Simulation summary

DFT-HSE06 run on Si vacancy (V_Si) near the SiO₂/4H-SiC(1-100) interface, 5.6 Å into the 4H-SiC from interface 2, at a site bonded to 4 C (remark: one site in one model; the defect moves or rebonds away from this site; this method missed its lab check) finished: optical charge-transition level from charge +2 to +1, relative to the 4H-SiC VBM = 1.64 eV, E_relax after vertical transition (+2 → +1) = 0.36 eV, optical charge-transition level from charge +1 to +2, relative to the 4H-SiC VBM = 0.91 eV, E_relax after vertical transition (+1 → +2) = 0.37 eV, total mass-weighted displacement, +2/+1 = 0.8 amu^½ Å